Simulation summary

Task: estimate the r2SCAN on HSE06 geometries result for a C–C defect pair (C_Si–C_Si) in low quartz (silicon dioxide) (charge +1, spin 1/2, about C1 symmetry, nucleus: O with 2 Si at 1.60 to 1.61 Å, 2.6 Å from the atom with the most spin) (remark: in a test radical the isotropic part was over 25% off the all-electron value).
Answer: isotropic ¹⁷O hyperfine coupling a -10.3 MHz and axial ¹⁷O hyperfine coupling b (A∥ = a + 2b) -4.05 MHz

Task: estimate the DD-PBE0 on HSE06 geometries result for a substitutional Al impurity at the Zr site in HZO (HfZrO₄) [Pc] (polar orthorhombic phase, Hf and Zr in alternate (001) planes, charge +1, spin 1, about C1 symmetry, nucleus: O with 1 Al at 1.95 Å, 1 Zr at 2.05 Å and 1 Hf at 2.19 Å, 2.4 Å from the atom with the most spin) (remark: a lower, rearranged state exists).
Answer: isotropic ¹⁷O hyperfine coupling a -15.7 MHz, axial ¹⁷O hyperfine coupling b (A∥ = a + 2b) -10.7 MHz, quadrupole coupling eQVzz/h of ¹⁷O -1.90 MHz and net spin on the atom (in its Voronoi cell) 0.170 electrons